DFT results

CoPd5 in Cmmm, (100) surface, 5.7 Å film by HSE06 hybrid DFT -> D(E) averaged from about 0.2 eV below to about 0.2 eV above E<sub>F</sub> 0.395 states/eV per atom, spin polarization near the Fermi level -44.32 %, largest on-site spin moment 2.605 Bohr magnetons
δ′-dititanium nitride, (1 0 1) surface plane, film 3.7 angstroms in thickness by r2SCAN meta-GGA -> D(E) averaged from about 0.2 eV below to about 0.2 eV above E<sub>F</sub> 1.243 states/eV per atom
Pd<sub>2</sub>NiSn<sub>4</sub> in No. 166 by rMS-RPBEl -> D(E) averaged from about 0.2 eV below to about 0.2 eV above E<sub>F</sub> 0.362 states/eV per atom
NiAgCu<sub>2</sub> in No. 139, (1 0 0) surface plane, film 3.7 angstroms in thickness by r2SCAN meta-GGA -> D(E) averaged from about 0.2 eV below to about 0.2 eV above E<sub>F</sub> 0.536 states/eV per atom
HfZrSbAs in No. 187 by rev-vdW-DF2 -> D(E) averaged from about 0.2 eV below to about 0.2 eV above E<sub>F</sub> 0.269 states/eV per atom
NiAu<sub>4</sub>Cu<sub>5</sub> in No. 123, (1 1 0) surface plane, film 4.1 angstroms in thickness by AM05 -> D(E) averaged from about 0.2 eV below to about 0.2 eV above E<sub>F</sub> 0.544 states/eV per atom
Fe<sub>4</sub>Pd<sub>4</sub>Ni in No. 139 by HISS -> D(E) averaged from about 0.2 eV below to about 0.2 eV above E<sub>F</sub> 0.222 states/eV per atom, spin polarization near the Fermi level -1.29 %, largest on-site spin moment 3.402 Bohr magnetons
Sc<sub>2</sub>BiO in No. 129, (1 0 0) surface plane, film 10.5 angstroms in thickness by mBEEF -> D(E) averaged from about 0.2 eV below to about 0.2 eV above E<sub>F</sub> 0.544 states/eV per atom